Formula, System, Functional, Remark, Principal ²⁵Mg hyperfine value (smallest in size) [MHz], Principal ²⁵Mg hyperfine value (middle in size) [MHz], Principal ²⁵Mg hyperfine value (largest in size) [MHz]
periclase (magnesium oxide), "complex formed by a magnesium vacancy and nitrogen incorporated on the oxygen sublattice, charge 0, spin 1/2, about Cs symmetry, nucleus: Mg with 5 O at 2.00 to 2.15 Å, 2.55 Å from the atom with the most spin", HSE06, this charge is never the stable one; the isotropic part lacks core polarization, -0.49, 0.57, 0.59